When ordered BeSe0.5S0.5 (space group I-42d, tetragonal) (at 300 kelvin) is calculated with r2SCAN, the lattice thermal conductivity is 55 W/(m K), the isotopically pure lattice thermal conductivity is 67 W/(m K), the lattice thermal conductivity in 100 nm grains is 17 W/(m K), the lattice thermal diffusivity is 28 mm²/s, the isochoric heat capacity is 2.00 MJ/(m³ K) and the heat capacity weighted anharmonic linewidth percent of frequency is 0.30.
When SrGaAlS4 (space group P4/nbm, tetragonal) (at 300 kelvin) is calculated with r2SCAN, the lattice thermal conductivity is 3.9 W/(m K), the isotopically pure lattice thermal conductivity is 3.9 W/(m K), the lattice thermal conductivity in 100 nm grains is 2.9 W/(m K), the lattice thermal diffusivity is 2.5 mm²/s, the isochoric heat capacity is 1.54 MJ/(m³ K) and the heat capacity weighted anharmonic linewidth percent of frequency is 1.8.